First-principles data

Calculations on CoCp2 adsorbed on Si0.5Ge0.5(100)-(2×1), with one H on each dimer atom (coverage 0.82 per nm², intact) with RPBE-D3//r2SCAN+rVV10 (remark: not checked against measurements; the gap nearly closes, so it's sensitive to the cell and method; one random arrangement of the alloy) yield an adsorption energy (negative if bound) of -0.50 eV.

Calculations on an isolated slab with 8 metal-atom layers built from bulk P21/c ZrO2 in the (011) orientation (3 H2O adsorbed on each surface per 38 Å² cell) with r2SCAN+rVV10 (remark: not checked against measurements) yield a mean bond length of OH bound to 3 cations (at the surface) of 2.31 Å, a mean Bader charge of OH bound to 3 cations (at the surface) of -0.71 e, a mean bond length of H2O bound to 1 cation (at the surface) of 2.33 Å and a mean Bader charge of H2O bound to 1 cation (at the surface) of 0.00 e.